First-principles data

We ran r²SCAN on a Zn atom (bonded to 4 O; 3.98 Å from the defect) at interstitial H (charge +1; as a hydroxyl; nearest metals Zn at 2.3 Å, Zn at 2.6 Å, Zn at 2.6 Å, Zn at 2.7 Å and Ga at 2.8 Å) in amorphous-phase InGaZnO4 (remark: not checked against measurements; a learned potential made the glass; without the cell's charged background, about 0.2 eV higher per unit of positive charge; with the core hole its sign may differ) and found that its Zn 1s binding energy shift without final-state effects, relative to the Zn average in the defect-free film is 0.45 eV and its initial-state contribution to the Zn 1s binding energy shift, referenced to the same atom with no defect present is 0.19 eV.